According to GGA-PBEsol, Fe<sub>3</sub>Ni<sub>2</sub>Pt (Cmmm) (strained +1.2% in shear between [001] and [100]) has a net magnetic moment μ of 1.6 μ_B/atom.
At the r²SCAN-L level, hexagonal iron monogermanide shows a net magnetic moment μ of 0.9 μ_B/atom. In the lab, FeGe (B20, P213) shows a saturation moment per atom of 0.5 μB (bulk, field-saturated helimagnet).
At the HSE level, CuMo<sub>2</sub>O<sub>8</sub>Zn (P-1) (P = 8 GPa) shows a net magnetic moment μ of 0.1 μ_B/atom.
According to r²SCAN, BaF<sub>6</sub>Re (R-3) has a net magnetic moment μ of 0.4 μ_B/atom.
According to WC, MnCo (Pm-3m) (+4.5% uniaxial strain along [001]) has a net magnetic moment μ of 2.0 μ_B/atom.
At the OFR2 level, PtSe<sub>3</sub>TeV (Cm) shows a net magnetic moment μ of 0.2 μ_B/atom.
At the PBEsol+SOC level, FrCrS2 (R-3m) shows a net magnetic moment μ of 0.8 μ_B/atom.
At the r²SCAN level, Cu<sub>2</sub>Fe<sub>2</sub>O<sub>5</sub>S<sub>2</sub>Sr<sub>3</sub> (I4/mmm) (-1% biaxial strain parallel to (001)) shows a net magnetic moment μ of 0.7 μ_B/atom.
At the BEEF-vdW level, FeS<sub>3</sub>U (Cmcm) shows a net magnetic moment μ of 0.4 μ_B/atom.
At the GGA-PBEsol level, Ba<sub>2</sub>O<sub>6</sub>RuTi (I4/mmm) shows a net magnetic moment μ of 0.2 μ_B/atom.
At the vdW-DF-C09 level, paramontroseite VO2 (Pnma) (-2.4% biaxial strain in the (010) plane) shows a net magnetic moment μ of 0.3 μ_B/atom.
At the r²SCAN level, Sc3TiO (Pm-3m) (on the lattice of Sc3SnO) shows a net magnetic moment μ of 0.6 μ_B/atom.
According to MVS, BaCaGaO<sub>6</sub>Ru (F-43m) (remark: not the ground state) has a net magnetic moment μ of 0.3 μ_B/atom.
According to HSE, alpha-manganese sulphate (strained +4.5% in shear between [010] and [100]) has a net magnetic moment μ of 0.8 μ_B/atom.
According to LDA+U, manganese trichloride (MnCl<sub>3</sub>) (R-3) has a net magnetic moment μ of 1.0 μ_B/atom.
At the PBEsol+SOC level, ZnMn2C (R-3m, no. 166) shows a net magnetic moment μ of 1.0 μ_B/atom.
At the DFT-LDA level, HfTe<sub>6</sub>TiV (P3m1) shows a net magnetic moment μ of 0.1 μ_B/atom.
At the HSE level, L10 NiPt (+2.4% biaxial strain parallel to (100)) shows a net magnetic moment μ of 0.8 μ_B/atom. When unstrained NiPt (disordered, Fm-3m) is measured, the saturation moment per atom is 0.25 μB (disordered, vibrating sample magnetometer).
According to GGA-PBEsol, CoMo<sub>15</sub> (Pm-3m) (uniaxial strain ε = +1.5% along [111]) has a net magnetic moment μ of 0.1 μ_B/atom.
According to DFT-LDA, TaMnCo2 (P4/mmm) (spins parallel) has a net magnetic moment μ of 0.4 μ_B/atom.
According to r²SCANh, nickel(II) orthosilicate spinel (-1.5% strain along [111], no Poisson relaxation) has a net magnetic moment μ of 0.6 μ_B/atom.
According to GGA-PBEsol, MoFeIr2 (Pmmm) (remark: not the ground state) has a net magnetic moment μ of 0.6 μ_B/atom.
At the LDA+U level, LiS<sub>2</sub>Tm (R-3m) (remark: doubtful: the run may have ended in a false, metastable or unconverged electronic or spin state) shows a net magnetic moment μ of 0.4 μ_B/atom.
According to r²SCAN, CoCr<sub>4</sub>Zr (P4/mmm) (remark: doubtful) has a net magnetic moment μ of 0.2 μ_B/atom.